At the optB86b-vdW on r²SCAN geometries level, vacancy-mediated migration of K in tungsten carbide (P-6m2, no. 187) (substitutional on the W site, paired with V_W) (remark: not checked against measurements; activation energies built on it missed their lab check) shows an in-plane migration barrier, (001) plane of 4.75 eV, an upper bound on the migration barrier for three-dimensional diffusion of 4.75 eV and an E_saddle,max (solute hops) − E_min (solute–vacancy pair) of 1.60 eV.
According to B3LYP-D4/C-PCM, the second transition state in the aqueous cleavage of the Sn-O bond of Sn(OH)-OSnOH (a cluster model of SnO) by HF2⁻ (3 further explicit waters, etchant at 1 mol/L, a path on which the metal first binds the new group; at this point: Sn-F forms and Sn-O breaks) has an internuclear distance of the scissile Sn–O bond to the leaving group of 2.162 angstrom, an abs(ν_imag) of 60 cm-1, a tin–fluorine separation along the forming bond of 3.001 angstrom and an attack angle relative to the bond to the leaving group of 57 deg.
At the ωB97M-V/SMD//B3LYP-D4 level, the aqueous Ga(OH)F(H2O)-NHGa(OH)2(H2O) + HF2⁻ reaction (Ga–N cleavage, GaN cluster model) (microsolvated by 3 additional H2O, etchant at 1 M, associative route (new group binds the metal first), not the lowest identified) (remark: this method missed its lab check; the metal has fewer neighbors than in many solids, so may react far more easily than its film; the metal may hold too few waters; ωB97M-V's barriers on metals are below measured ones; forms with a further bridge, which can be much lower, were left out) shows a largest free energy barrier at 25 °C measured from the reactants or any preceding minimum of 75.6 kJ/mol.
According to rev-vdW-DF2, SiH2Cl2 adsorbed on Si-terminated CoSi2(111) precovered with 9.0 Cl per nm² (1.12 nm² cell) (remark: the surface itself rearranges; may include a further rebuilding of the surface) has a Cl–Si bond distance in the adsorbate of 2.06 angstrom and a Si–H bond distance in the adsorbate of 1.48 angstrom.
According to optB86b-vdW, a bilayer of α-In2Se3-type Ga2Te3 (fourfold side down) in AbBcA CaAbC stacking (sites lettered from the bottom, anions in capitals) (remark: not checked against measurements; rough, as the gap is nearly or fully closed; a layer's own planes slip at some shifts, so it may keep its form only by symmetry) has an electrostatic potential step Δφ across the slab (vacuum above minus below) of -829.2 mV, an interlayer C-mode frequency (rigid-layer approximation) of 11.4 cm-1 and an ω_LBM (rigid layers) of 20.2 cm-1.
At the r²SCAN with semicore states level, an O atom (bonded to 2 Ga and 1 Zn at 1.84 to 1.88 Å) in amorphous ternary oxide containing gallium and zinc in a mole ratio of 1 to 5 (pristine, quenched model 4) (remark: such values missed their lab check; a learned potential made the glass) shows a C_Q(¹⁷O) of 4.85 MHz.
At the RPBE//rev-vdW-DF2 level, the dissociation of adsorbed CH3OH into adsorbed CH3O and H on C2H5-precovered Ru(10-15) (5.9 C2H5 per nm²) (slab area 1.35 × 10⁻¹⁴ cm² per cell) (remark: the layer has a lower arrangement that the search missed; the search may have missed a lower arrangement of the layer; any barrier to entering the layer is left out) shows a transition-state level on the energy profile, with the gas-phase reactant as zero of 1.52 eV.
According to hybrid DFT (HSE06), B substituting for C (B_C) in 3C-silicon carbide (total magnetization (μB): 1 for q = 0, 0 for q = -1) has a configuration coordinate displacement ΔQ for the 0/-1 transition of 0.76 amu^½ Å and a maximum atomic displacement between charge states 0 and -1 of 0.07 angstrom.
According to rev-vdW-DF2, the TDMAHf/Au(111) adsorption system (bare surface) (undissociated, 0.86 molecules/nm²) (remark: the real surface's reconstruction is left out) has a shortest bond length between an Hf atom of the adsorbate and an Au atom of the surface of 3.21 angstrom.
At the DD-PBE0 on HSE06 geometries level, the Ge-Li pair (Ge_Ga–Li_Ga) in wurtzite gallium nitride (P6_3mc, no. 186) (charge 0, spin 1/2, about Cs symmetry, nucleus: N with 4 Ga at 1.95 Å, 2.99 Å from the atom with the most spin) shows an a_iso(¹⁴N) of 3.52 MHz, a ¹⁴N dipolar HFCC A_dip (A∥ = A_iso + 2A_dip) of 2.73 MHz, a ¹⁴N nuclear quadrupole coupling constant of 0.31 MHz and a Voronoi spin population of the atom of 0.048 electrons.
At the RPBE//rev-vdW-DF2 level, the reaction 2 MoI4(g) + (CH3)2NNH2(g) → Mo2N(s) + CH3NCH2(g) + 3/2 H2(g) + 4 I2(g) (remark: this method missed its lab check, putting depositions too far uphill) shows an electronic energy of reaction of 2.33 eV, a ΔG_rxn (200 °C, each gas at 1 bar) of -0.03 eV, a ΔG_rxn (300 °C, each gas at 1 bar) of -0.42 eV and a ΔG_rxn (400 °C, each gas at 1 bar) of -0.82 eV.
At the HSE06 on r²SCAN geometries level, a Zn atom (bonded to 3 O; 3.98 Å from the defect) at an O vacancy holding two H (charge 0; as two H on metals; the missing O was bonded to 1 Ga and 3 Zn; nearest metals Ga at 1.6 Å, Zn at 2.1 Å, Zn at 2.2 Å, Zn at 2.7 Å and Zn at 3.4 Å) in amorphous oxide with a metal composition of In:Ga:Zn = 1:3:6 (remark: such values missed their lab check; a learned potential made the glass) shows a C_Q (e²qQ/h) of ⁶⁷Zn of 60.5 MHz.
At the optB88-vdW//rev-vdW-DF2 level, the reaction HI* → H* + I* on Al-terminated γ-TiAl(110) precovered with 7.3 I per nm² (1.37 nm² cell) (remark: the same calculation in rev-vdW-DF2 missed its lab check on clean surfaces' barriers; the surface itself rearranges; the layer rearranges into a lower form than its reference; the layer has a lower arrangement that the search missed; counts from the reactant's rearranged layer; the search may have missed a lower arrangement of the layer; may include a further rebuilding of the surface) shows an ETS − EIS, with the adsorbed reactant as initial state of 0.46 eV.
According to hybrid DFT (HSE06), the Si-vacancy pair (Si_B–V_N) in c-boron nitride (charge +1, spin 1/2, about Cs symmetry, nucleus: N with 4 B at 1.52 to 1.56 Å, 1.52 Å from the atom with the most spin, mean of 2 alike) has a p-orbital spin population in the atom's PAW sphere of 0.021 electrons.
At the optB88-vdW//rev-vdW-DF2 level, the reaction SiH3CH3* → SiH2CH3* + H* on Ni-terminated δ-Ni2Si(100) (axes b < a < c) precovered with 7.6 CH3 per nm² (1.05 nm² cell) (remark: the same calculation in rev-vdW-DF2 missed its lab check on clean surfaces' barriers; the surface itself rearranges; the layer rearranges into a higher form than its reference, and a lower one may exist; the search may have missed a lower arrangement of the layer; getting through the layer probably has a higher barrier) shows a reverse activation barrier from the separately adsorbed products of 0.49 eV.
At the DFT (r2SCAN) level, Pd dissolved in ditungsten carbide (P-31m, no. 162) (rich limits from the elemental reference phases or the onset of spontaneous vacancy formation, neglecting secondary compound phases) (remark: not checked against measurements) shows an equilibrium interstitial diffusion activation energy Q in the W-rich limit, measured from its lowest-energy site of 4.84 eV and an equilibrium interstitial diffusion activation energy Q in the C-rich limit, measured from its lowest-energy site of 4.88 eV.